- amorphous indium gallium zinc oxide with an atomic ratio of In:Ga:Zn = 1:1:4, 12 Ga atoms, sample 6, generated by quenching, no defect introduced: r²SCAN (remark: not checked against measurements; a learned potential made the glass) mean Ga 1s core-level binding-energy shift in the initial-state approximation for the 9 sites bonded to 4 O, with respect to the mean of all Ga sites -0.06 eV, mean Ga 1s core-level binding-energy shift in the initial-state approximation for the 3 sites bonded to 5 O, with respect to the mean of all Ga sites 0.18 eV
- AlHI(ads) → AlH(ads) + I(ads) on IrAl(110) with mixed Al/Ir termination: r2SCAN+rVV10//rev-vdW-DF2 (remark: the same calculation in rev-vdW-DF2 missed its lab check; a bond is so stretched that an adsorbate may be little more than its pieces) activation barrier relative to the adsorbed reactant 0.78 eV